Calculated properties

| Compound | System | Functional | Mean Born effective charge of Cd [e] | Mean Born effective charge of Hf [e] | Mean Born effective charge of O [e] |
|---|---|---|---|---|---|
| Pca2₁ HfO2 with 3.12% Cd on cation sites, compensated by vacancies on 1.56% of O sites | no applied stress, one SQS realization with cell contents Hf31CdO63 | r2SCAN+rVV10 | 2.47 | 5.18 | -2.59 |